Calculated properties

crystal, functional, work of separation W_sep [J/m2], shortest distance across the interface [Å], Φ(film) − Φ(substrate) [eV]
cubic ZrN(100) deposited on orthorhombic Ag3Sn(001), r²SCAN+rVV10, 1.50, 2.99, -2.24